Simulation summary

Within r2SCAN+rVV10, K₂Al₂As₂O₇ (space group P-3m1) is found to have a magnetic moment per atom of 0.00 Bohr magnetons per atom. Ni₄Cu₂GaAl (space group Pmm2) was studied in r2SCAN meta-GGA, where its magnetic moment per atom equals 0.00 Bohr magnetons per atom. Within DFT (PBE), TaRuB (space group Pmma) is found to have a magnetic moment per atom of 0.00 Bohr magnetons per atom. Within r2SCAN+rVV10, KSb2Se4 (space group P-1) is found to have a magnetic moment per atom of 0.00 Bohr magnetons per atom. Zr₂Nb₄Al₄C₉ (space group R-3m) was studied in r2SCAN meta-GGA, where its magnetic moment per atom equals 0.00 Bohr magnetons per atom. Within r2SCAN meta-GGA, K₂Hf₂As₂O (space group I4/mmm) is found to have a magnetic moment per atom of 0.12 Bohr magnetons per atom. Within r2SCAN meta-GGA, KCo₂Sn₂ (space group I4/mmm) is found to have a magnetic moment per atom of 0.78 Bohr magnetons per atom. Within DFT (PBE), LaMgIrSi₂ (space group P4/nmm) is found to have a magnetic moment per atom of 0.00 Bohr magnetons per atom. Within r2SCAN meta-GGA, HfZr₂W₆ (space group I4₁/amd) is found to have a magnetic moment per atom of 0.00 Bohr magnetons per atom. RbZr₂N₃ (space group I4/mmm) was studied in r2SCAN meta-GGA, where its magnetic moment per atom equals 0.00 Bohr magnetons per atom. Fe2GaVO6 (space group R3) was studied in r2SCAN+U, where its magnetic moment per atom equals 0.80 Bohr magnetons per atom. Within r2SCANh, CrAs₂O₇ (space group P2₁) is found to have a magnetic moment per atom of 0.20 Bohr magnetons per atom. potassium arsenate monobasic (KH₂AsO₄) (space group Fdd2) was studied in HSE06 hybrid DFT, where its magnetic moment per atom equals 0.00 Bohr magnetons per atom. Within r2SCAN+rVV10, NaNi₂AlO₆ (space group P2/c) is found to have a magnetic moment per atom of 0.00 Bohr magnetons per atom. Within DFT (PBE), Sc3CoC4 (space group Immm) is found to have a magnetic moment per atom of 0.00 Bohr magnetons per atom. manganese(II) tantalate (MnTa₂O₆) (space group P-31m) was studied in r2SCAN+U, where its magnetic moment per atom equals 0.00 Bohr magnetons per atom.